CsRbK$_2$ZnSb$_2$ [R3m, no. 160] by HSE06 → formation energy -0.49 eV per atom
Al$_3$B$_2$P$_5$ [Imm2, no. 44] by r²SCAN+rVV10 → volume 16.6 Å³ per atom
ordered Si$_{0.5}$Sn$_{0.5}$ [P$\bar{6}$m2, no. 187] by M06-SX → theoretical band gap 0.68 eV
V$_2$GeC [P6$_3$/mmc, no. 194] by r²SCAN+SOC → volume 11.7 Å³ per atom
Sc$_3$AlO [Pm$\bar{3}$m, no. 221] by LAK → volume 17.2 Å³ per atom
CuAl$_2$AsS$_2$ [I$\bar{4}$m2, no. 119], at the lattice parameters of CuAl$_2$AsSe$_2$ by r2SCAN (remark: without LO-TO splitting) → highest zone-center phonon frequency 416 cm⁻¹
BaIrPdO6 [P312], -0.8% biaxial strain in the (0001) plane by HSE06 → volume 14.9 Å³ per atom
Pt2Se2ClF3 [P1] by LDA → volume 16.4 Å³ per atom
Ga3AlSb2PN [Pm] by HSE06 → volume 20.9 Å³ per atom
WPt$_2$Cu [P4/mmm, no. 123], +1.5% (100) biaxial strain by HSE06 → theoretical band gap 0.00 eV
ordered TaW$_{0.5}$Mo$_{0.5}$N$_2$ [Amm2, no. 38] by PBEsol → volume 10.3 Å³ per atom
In$_2$GaTe$_2$Se [P$\bar{3}$m1, no. 164], -1.5% (11$\bar{2}$0) biaxial strain by r2SCAN → electron-phonon coupling constant λ 0.964, electrons' mean free path at 300 K 3.945 nm
Rb$_2$HfCl$_2$I$_4$ [C2/m, no. 12], +1% [100] uniaxial strain, lateral dimensions fixed by PBEsol (remark: without LO-TO splitting) → highest zone-center phonon frequency 289 cm⁻¹
Al$_2$CTe [I$\bar{4}$2d, no. 122] by MACE-MPA-0 (machine-learned potential) (remark: without LO-TO splitting) → highest zone-center phonon frequency 546 cm⁻¹
Mg3Y6Cu2Ni [Cmmm], +0.5% biaxial strain in the (010) plane by PBEsol → density of states within about 0.4 eV of the Fermi level 0.848 states/eV per atom, energy relative to the unstrained cell 0.249 meV/atom, mean in-plane stress, positive in tension 0.396 GPa
MgCu2In2S5 [Cm], +4.5% biaxial strain in the (010) plane, other dimensions held by r2SCAN → mean distance to the nearest neighbour 2.433 Å, shortest distance from In to its first shell of neighbours 2.507 Å, longest distance from In to its first shell of neighbours 2.594 Å
CuHg$_2$BS$_4$ [I$\bar{4}$, no. 82] by PBEsol (remark: without LO-TO splitting) → highest zone-center phonon frequency 614 cm⁻¹
RbKAgAs [P2$_1$/m, no. 11] by LDA → formation energy -0.40 eV per atom
scheelite SrWO4 [I41/a] by B3LYP → theoretical band gap 6.35 eV
CaGa$_4$ [I4/mmm, no. 139] by r2SCAN → formation energy -0.42 eV per atom
Rb$_2$MgI$_3$Cl [Immm, no. 71] by PBEsol → volume 37.6 Å³ per atom
ordered Mg$_{0.2}$Cd$_{0.8}$Te$_{0.6}$S$_{0.4}$ [Cm, no. 8] by PBE0 → theoretical band gap 2.27 eV
ordered Cd$_{0.5}$Hg$_{0.25}$Mg$_{0.25}$Se [Pmm2, no. 25] by MS-B86bl (remark: doubtful) → hole mass (harmonic mean over directions) 0.233 m_e
CsCuCdTe2 [Cmme] by AK13 → theoretical band gap 2.40 eV